r2SCAN on r2SCAN+rVV10 geometries run on pristine β-Ga₂O₃(010), surface O atom (bonded to Mo of the adsorbate; 0.1 Å above the adsorbate-free surface's top heavy atom) beside intact adsorbed MoF6, surface coverage 0.73 nm⁻² (remark: the surface is metastable, as it has a lower form; partly dissociated, with a bond stretched by over 18%; at best metastable, as a reacted form is lower; a bond of the surface opens) finished: ground-state Bader charge of O = -0.90 e
optB88-vdW//rev-vdW-DF2 run on loss of one H atom from adsorbed CH₃CH₂OH to the Mo(110) surface, leaving CH₂CH₂OH* and H*, at an oxygen precoverage of 10.7 atoms per nm², simulation cell of 1.12 nm² in the surface plane (remark: the same calculation in rev-vdW-DF2 missed its lab check on clean surfaces' barriers; the layer has a lower arrangement that the search missed; the layer rearranges into a higher form than its reference, and a lower one may exist) finished: activation energy from the adsorbed reactant = 1.13 eV, ΔΔE_TS (covered − clean, each vs. gas phase) = 0.14 eV
rev-vdW-DF2 run on elementary step Ir(hfac)(CO)₂* → Ir(hfac)(CO)* + CO* on H-precovered Ir(211) (5.5 H/nm²), 1.82 nm² cell, hfac: hexafluoroacetylacetonate finished: breaking Ir-C bond distance at the TS = 2.35 Å, transition-state imaginary-mode wavenumber with immobile slab atoms, sign dropped = 152 cm^-1, q_Bader(ads) at the TS = -0.65 e, ZPE(TS) − ZPE(reactant state) = -0.01 eV
LC-ωPBE-D3(BJ)/SMD//B3LYP-D4 with no outer waters and a literature proton hydration energy run on the aqueous half-reaction [WF5(OH)] + e⁻ ⇌ [WF5(OH)]⁻ (remark: the same calculation in ωB97M-V/SMD missed its lab check; the method's mean absolute error on like measurements is 0.44 V) finished: E° vs SHE = 0.57 V
HSE06 on r2SCAN geometries run on amorphous In-Ga-Zn oxide (In:Ga:Zn = 5:1:6), In atom (bonded to 5 O at 2.07 to 2.29 Å), defect-free, quenched sample 5 (remark: such values missed their lab check, which had only other elements; a learned potential made the glass) finished: ¹¹⁵In C_Q = -258 MHz
LAK on r2SCAN geometries run on a-InGaO (In:Ga = 1:2), O atom (neighbours Ga at 1.78 Å (which has 4 O), Ga at 1.84 Å (4 O), In at 2.25 Å (6 O); 3.31 Å from the defect) at an O vacancy holding one H (charge -1; as H on metal; the missing O was bonded to 3 Ga; nearest metals Ga at 2.0 Å, Ga at 2.0 Å, Ga at 2.6 Å, In at 3.2 Å and Ga at 3.3 Å) (remark: such values missed their lab check; a learned potential made the glass; metals trap two of the electrons, and in HSE06 such forms are almost never as stable as charge +1) finished: ¹⁷O QCC (C_Q) = -3.77 MHz, EFG asymmetry parameter η = 0.75
HISS run on zinc-blende GaAs, gold-on-gallium substitution, μ_tot(q = 0) = 2 μB, μ_tot(q = -1) = 1 μB (remark: the spin is unsure) finished: mass-weighted displacement ΔQ between charge states 0 and -1 = 2.68 amu^½ Å, maximum atomic displacement between charge states 0 and -1 = 0.11 Å
ωB97M-V//ωB97X-D3(BJ) run on gaseous V(NtBu)Cl3, name: (tert-butylimido)trichlorovanadium (remark: not checked against measurements; the double hybrid and the other functionals disagree) finished: vertical ionization energy = 10.22 eV, EA_ad = 3.06 eV, anion vertical detachment energy = 3.57 eV
rev-vdW-DF2 with HSE06 band edges run on wurtzite BeO (P63mc), Au on Be's site, with the pure elements as reservoirs (remark: not converged with the cell's size; not checked against measurements) finished: ΔHf (EF = E_VBM + Eg/2) = 9.80 eV, defect charge state q (EF at midgap) = -1 e
r2SCAN run on diffusion of the Si vacancy along the coincidence interface of C54 TiSi2(001) with N-terminated wurtzite AlN(000-1), surface meshes matched 4:9, azimuthal rotation 0.1°, epitaxial strains in AlN of 2.5% and 1.9%, Miller indices for a < b < c (remark: this method missed its lab check; an idealized interface) finished: segregation energy relative to the same defect in bulk TiSi₂ (negative = favourable) = -2.10 eV
RPBE//rev-vdW-DF2 run on H loss from adsorbed CH₃OH to give CH₂OH* and H* on Ru(0001) after preadsorption of 1.3 C5H5 per nm², simulation cell of 1.59 nm² in the surface plane (remark: the clean surface's cell may differ in width) finished: ΔΔE_TS (covered − clean, each vs. gas phase) = 0.19 eV
PBEsol run on anatase TiO2 with 1 B for Ti and 1 F for O in 16 formula units, lowest arrangement found, stress-free, space group P1 (remark: not checked against measurements) finished: wavenumber of the lowest-lying optic mode at the Brillouin-zone centre (48-atom cell, no LO–TO splitting) = 70 cm^-1, frequency of the hardest optical Γ mode in the 48-atom cell with no LO-TO correction = 1277 cm^-1
rev-vdW-DF2 run on SiH3CH3 adsorbed on Si-terminated TaSi2(10-12) precovered with 3.9 N(CH3)2 per nm², 1.53 nm² cell (remark: a rough estimate, and no saddle) finished: penetration barrier through the adlayer, relative to the gas-phase molecule = 0.21 eV
r2SCAN run on Ni₃Si (#221), zirconium-on-silicon substitution, element-rich limits at μi = μi(pure element) or where a vacancy formation energy reaches zero, other compounds neglected (remark: not checked against measurements) finished: solution energy of Zr under Ni-rich conditions, relative to bulk Zr = -0.86 eV, solution energy of Zr under Si-rich conditions, relative to bulk Zr = 0.88 eV
ωB97M-V/C-PCM//B3LYP-D4 run on Si–H bond of the cluster SiH(NH₂)₂–H (hydrogen-rich nitride/polysilazane model) oxidized by aqueous H₂O₂, stepwise oxidation mechanism, 3 additional explicit waters, etchant concentration 1 mol/L (remark: this method missed its lab check) finished: ΔG‡ at 25 °C (maximum rise in G from the reactants or any prior minimum) = 70.3 kJ/mol, log10 of the pseudo-first-order Eyring rate constant per bond in s⁻¹ at 25 °C and 1 mol/L etchant = 0.5
G0W0@r2SCAN + r2SCAN relaxation energies run on cubic CaF₂, bromine-on-fluorine substitution (remark: a charge may not be stable; the host's gap may be too narrow; not converged with the cell's size; not checked against measurements) finished: (+1/0) CTL above the VBM = 3.08 eV
harmonic transition-state theory on optB88-vdW//rev-vdW-DF2 run on SiHCl₃* → SiHCl₂* + Cl* on the Si-terminated CoSi₂(111) surface with 3.4 acac/nm² preadsorbed, 1.49 nm² cell, acac: acetylacetonate (remark: the same calculation in rev-vdW-DF2 missed its lab check on clean surfaces' barriers; the layer has a lower arrangement that the search missed; the barrier may be too high, as the path starts above the reactants' lowest state; counts from the reactant's rearranged layer; the top may be too high, as its layer is in a higher form than the reactant's; the barrier may be too low, as DFT didn't follow the whole path) finished: base-10 logarithm of the reaction probability per incident gas molecule at 300 °C, if not blocked by the layer = -14.8
HISS run on self-trapped holes (a peroxide at charge +2) in amorphous In-Ga oxide (In:Ga = 1:5), on atoms within a few Å of an O site at the top of the valence band, originally bonded to Ga at 1.85 Å, Ga at 1.90 Å, In at 2.23 Å (remark: a learned potential made the glass; not checked against measurements, and a related check on crystals missed; a single hole may be bound too weakly; one site in one model) finished: defect correlation energy U_eff = -0.84 eV
r2SCAN+rVV10 run on 6-atom nickel nucleus on the surface of monolayer MoTe₂, most stable horizontal arrangement (remark: an atom lies within the surface; the flat form isn't level) finished: minimum Ni–Ni distance within the cluster = 2.20 Å, minimum distance to surface Mo atoms = 2.38 Å, Σq_Bader over the cluster atoms = -0.21 e, Hirshfeld-partitioned net spin moment on the supported cluster = 2.2 Bohr magnetons, adhesion energy of the cluster to the support, without cluster relaxation energy (positive = attractive) = 6.61 eV
rev-vdW-DF2 run on atomic Si adsorbed on Si-terminated tetragonal WSi2(112) precovered with 16.9 Si per nm², 1.24 nm² cell (remark: the surface itself rearranges; the layer rearranges into a lower form than its reference; the layer has a lower arrangement that the search missed) finished: minimum Si-Si bond length between adsorbate and surface = 2.37 Å
HSE06 run on w-AlN, pair made of a zinc-on-aluminum substitution and a lithium-on-aluminum substitution, charge 0, spin 3/2, about Cs symmetry, nucleus: N with 2 Al at 1.86 Å, 1 Li at 1.96 Å and 1 Zn at 2.04 Å, 3.46 Å from the atom with the most spin finished: principal component of A(¹⁴N) with the smallest absolute value = -4.53 MHz, intermediate-magnitude principal value of the ¹⁴N hyperfine tensor = -5.04 MHz, principal ¹⁴N hyperfine coupling constant of largest magnitude = 27.3 MHz, core spin-polarisation contribution to the ¹⁴N Fermi contact term = -11.1 MHz
HSE06 on r2SCAN+rVV10 geometries run on polar orthorhombic (Pca21) ZrO2 with La on 3.12% of the cation sites and Cl on 1.56% of the anion sites, stress-free, one quasi-random Zr31LaO63Cl cell (remark: not checked against measurements) finished: calculated bandgap energy (counting any defect levels) = 5.32 eV
HSE06-D3(BJ) on r2SCAN+rVV10 geometries run on single S atom on free-standing h-BN (monolayer), four-atom vacancy of one N and its three neighbours, 6 rim atoms → O (remark: r2SCAN+rVV10 missed the one such barrier measured; a lower path may be missing; the atom probably desorbs more easily than it passes; partly strain, at r2SCAN+rVV10's lattice constant) finished: barrier to cross the sheet from the site where it first adsorbs = 0.98 eV
PBEsol ΔSCF on r2SCAN+rVV10 geometries run on hydroxylated monoclinic HfO2(-111), with 2.3 terminal OH, 2.3 bridging OH and 2.3 H2O per nm², surface Hf atom (bonded to 6 O, and to Cl of the adsorbate; 1.9 Å below the adsorbate-free surface's top heavy atom; one of 2 alike) beside reacted SiCl4 (split into Cl3Si (on Hf and O) and Cl (with no bond to the surface)), coverage 0.76 per nm² (remark: its lab check passed, but had no case like this; its calibration, in a metal, may not carry over; other products may be lower; less sure for a transition metal in a compound) finished: Hf 4f7/2 core-level binding energy (CLBE, from the surface's pre-adsorption vacuum level, aligned to one measured peak) = 20.74 eV